Computed values

## reconstructed OH-terminated amorphous Al₂O₃, recoil ejection of OH from the surface, outward momentum normal to the surface imparted to the entire OH moiety, attached via 1 O–Al bond with its O lying 0.41 Å beneath the topmost atom, 1.11 nm² simulation cell, 0 K
r2SCAN results
remark: a learned potential made the glass; on a coarse k-mesh that may miss the band edges
calculated band-gap energy of the slab before the impulse is applied: 4.21 eV

## H/Si₀.₅Ge₀.₅(100)-(2×1) at a coverage of 1 H per dimer atom, recoil ejection of GeH from the surface, kick 50° from the outward normal at a random open azimuth to the group GeH as a whole, which has 2 Ge-Ge and 1 Ge-Si bonds to the surface and whose Ge lies 1.45 Å below the highest atom, 1.22 nm² cell at 0 K
r2SCAN results
remark: on a coarse k-mesh that may miss the band edges
calculated band-gap energy of the slab before the impulse is applied: 1.71 eV

## monolayer of MoS2, then modified (added O: 5.7 per nm²), recoil ejection of SO2 from the surface, kick along the outward normal to the group SO2 as a whole, which has 2 S-O and 1 S-Mo bonds to the surface and whose S lies 1.18 Å below the highest atom, 1.40 nm² cell at 0 K
r2SCAN results
remark: on a coarse k-mesh that may miss the band edges
calculated band-gap energy of the slab before the impulse is applied: 0.79 eV